r2SCAN+rVV10 gives a substrate-free brookite-type TiO2 film ((111) orientation, 6 cation layers) (indexing cell: 9.2 × 5.4 × 5.1 Å, adsorbates: none) (remark: not checked against measurements; the k-mesh can miss a band edge) an electron affinity E_vac − E_C (bulk E_C, avg. of both faces) of 4.88 eV.
one-shot HSE06 on r2SCAN+rVV10 orbitals and geometries gives a free-standing rutile (P42/mnm) TiO2(110) slab with 6 cation layers (unpassivated slab, 2×1 in-plane supercell, 1 Zn in place of Ti and 1 missing O per 38 Å², dopants in the second cation plane) (remark: not checked against measurements; one-shot gaps come out too wide in this compound; the k-mesh can miss a band edge) an EA (surface nearest the dopants) of 4.83 eV, an electron affinity (EA) at the face farther from the dopants of 4.35 eV and a calculated VBM–CBM gap (counting any surface states) of 3.90 eV.
r2SCAN+rVV10 predicts that a free-standing (110) film of 4 cation layers cut from non-polar orthorhombic (Pbcn) Hf0.5Zr0.5O2 (indexed on a 5.0 × 5.7 × 5.2 Å cell, Hf and Zr in alternate planes, with 3 H2O taken up on each face per 39 Å² cell) (remark: not checked against measurements; it may have no barrier to the lower form; some molecules are loosely bound and turn easily; sensitive to the arrangement of H; only metastable; the k-mesh can miss a band edge) has an electron affinity χ referenced to the bulk CBM on the side with the higher vacuum level of 2.25 eV and an electron affinity E_vac − E_C (bulk E_C, lower of the two faces' vacuum levels) of 1.69 eV.
one-shot HSE06 on r2SCAN+rVV10 orbitals and geometries predicts that a free-standing rutile (P42/mnm) TiO2(110) slab with 6 cation layers ((2×1) surface supercell, unpassivated, 1 Ba_Ti + 1 V_O per 38 Å², dopants in the central layers) (remark: not checked against measurements; one-shot gaps come out too wide in this compound; the k-mesh can miss a band edge) has a χ (face with higher E_vac) of 5.09 eV, an electron affinity (EA) on the lower-vacuum-level side of 4.43 eV and a calculated VBM–CBM gap (counting any surface states) of 3.37 eV.
HSE06 on r2SCAN+rVV10 geometries predicts that a freestanding (011)-oriented ZrO2 thin film 8 cation layers thick, cut from the ferroelectric orthorhombic Pca2_1 phase (polar along c, 1 × (2 N in place of 3 O) on each face of the 38 Å² cell) (remark: not checked against measurements; the k-mesh can miss a band edge) has an electron affinity (EA) based on the bulk conduction band edge, on the face with positive polarisation charge of 1.53 eV and a bulk-referenced electron affinity (negative polarization face) of 2.16 eV.
one-shot HSE06 on r2SCAN+rVV10 orbitals and geometries gives free-standing GeO2(110) (α-PbO2-type parent phase, Pbcn, No. 60, thickness of 4 cation layers) (2 adsorbed HF per face per 33 Å² surface unit cell, indices based on a 4.3 × 5.3 × 4.8 Å unit cell) (remark: not checked against measurements; sensitive to the arrangement of H; the k-mesh can miss a band edge) an electron affinity E_vac − E_C (bulk E_C, avg. of both faces) of 5.50 eV.
one-shot HSE06 on r2SCAN+rVV10 orbitals and geometries gives a free-standing rutile (P42/mnm) SnO2(110) slab with 4 cation layers ((2×1) cell, 2 NH3(ads)/43 Å² on each side) (remark: not checked against measurements; sensitive to the arrangement of H; the k-mesh can miss a band edge) an electron affinity E_vac − E_C (bulk E_C, avg. of both faces) of 3.60 eV.
one-shot HSE06 on r2SCAN+rVV10 orbitals and geometries predicts that a free-standing rutile (P42/mnm) TiO2(110) slab with 6 cation layers (unpassivated slab, 2×1 in-plane supercell, 1 Y in place of Ti and 1 H interstitial per 38 Å², dopants in the second cation plane) (remark: not checked against measurements; one-shot gaps come out too wide in this compound; the k-mesh can miss a band edge) has an EA (surface nearest the dopants) of 4.51 eV, an electron affinity (EA) at the face farther from the dopants of 4.33 eV and a calculated VBM–CBM gap (counting any surface states) of 3.94 eV.